| crystal | space group | system | functional | remark | result |
|---|---|---|---|---|---|
| Fe6BGe2 | P-62m | - | r2SCAN | - | theoretical E_gap 0.00 eV |
| InCdAgSe₃ | Cm | (0 1 0) slab, 6.4 Å thick layer | r2SCAN+SOC | doubtful: it includes the strain energy of another functional's geometry | γ_surf 0.37 J/m^2 |